First-principles data

crystal; symmetry; system; method; remark; result
tetragonal Hf-Nb-Mo compound HfNb2Mo; P4/mmm; -; r2SCAN; -; "lattice parameter a 3.247 angstrom; cell parameter along the c axis 6.953 angstrom; density 10.43 g/cc; mean nearest-neighbor separation 2.826 angstrom; smallest interatomic separation 2.769 angstrom"
tetragonal calcium platinum zinc phosphide Ca2Pt7ZnP3; I-4m2; -; MS0; -; density of states within about 0.4 eV of the Fermi energy 0.309 states/eV per atom
W4Mo5; I4/mmm; (110) surface, 6.7 Å film; r2SCAN; -; work function φ 4.78 eV
hexagonal Zr-Ti-Al compound Zr2TiAl3; P63/mmc; -; HSE12s; -; density of states within about 0.4 eV of the Fermi energy 0.675 states/eV per atom
triclinic indium gallium aluminum phosphide InGaAl4P6; P1; -; TASK; -; harmonic average of the effective mass of holes over crystal directions 0.352 m_e
Nb-Co compound Nb2Co7; -; (001) thin film, around 12 angstroms thick, outermost cobalt swapped out for ruthenium; WC; -; work function φ 4.82 eV
monoclinic GeSb4S7; P21/m; phosphorus at the sulfur position (PS) (site 6 of 7), on 1 of 28 sublattice sites; LDA; doubtful: the moment doesn't fit the electron count, so bands are partly filled on this k-mesh; "total spin moment per cell 0.643 μB; maximum site-projected spin moment 0.135 μB"
tetragonal Ag-Sn compound Ag4Sn; I4/m; (101) face, 10.6 Å thick; rev-vdW-DF2; doubtful; work function φ 4.43 eV
monoclinic barium zinc germanide Ba3Zn2Ge4; C2/m; -; PET-OMat-S (machine-learned potential); -; V/N 28.3 A^3/atom
orthorhombic Pt-Ni compound Pt3Ni; Pmmm; copper at the nickel position (CuNi), on 1 of 8 sublattice sites; PBEsol; -; ΔE_sub -0.11 eV
rhombohedral potassium thallium chloride KTlCl2; R3m; europium at the potassium position (EuK), on 1 of 7 sublattice sites; LC-ωPBE; -; "total spin moment per cell 8 μB; maximum site-projected spin moment 6.910 μB"
Ca2SnO4; Pbam; In substituting for Ca, 1 in 8; BLYP; doubtful: it includes the strain energy of another functional's geometry; ΔE_sub 5.13 eV